Simulation summary

Calculations on La20Mn8AgC12Sb7 (space group Fm-3m) with DFT (r2SCAN) yield a density of 6.43 g/cm³, an energy above competing phases of 9 meV/atom, a cohesive energy of 5.20 eV/atom and a states at Fermi level of 0.55 per eV per atom.

Calculations on Fe1 O5 Pd1 Sb1 (space group No. 10) with r2SCAN+U+rVV10 yield a formation energy of -1.40 eV per atom.

Calculations on O6 Se1 Sr2 Zn1 (space group No. 140) with DFT (r2SCAN) yield a density of 4.91 g/cm³, an energy above competing phases of 66 meV/atom and a cohesive energy of 4.44 eV/atom.

With r2SCAN+rVV10, we obtain for Bi1 Br1 Hg3 S3 Se1 (10-13) (space group No. 186) (remark: perhaps lowered by a distortion) a surface energy of 0.41 J/m².

With DFT (r2SCAN), we obtain for the titanium manganese nitride Ti3MnN (space group No. 221) a shear modulus of 107 GPa and a Young's modulus of 264 GPa.

With DFT (r2SCAN), we obtain for the (110) surface of TeO3 (space group Fddd) a surface energy of 0.50 J/m².

With r2SCAN+rVV10, we obtain for Al1 Cr1 Fe1 Sc1 Te6 (space group No. 11) a largest atomic moment of 3.13 μB, a magnetisation of 0.00 T, a size of the spin polarisation at Fermi level of 0.00 % and a lead of parallel spins over the best other order of -25 meV per magnetic atom.

With DFT (r2SCAN), we obtain for CuBe2 intermetallic (space group No. 164) a density of 4.95 g/cm³, an energy above competing phases of 104 meV/atom, a cohesive energy of 3.88 eV/atom and a states at Fermi level of 0.18 per eV per atom.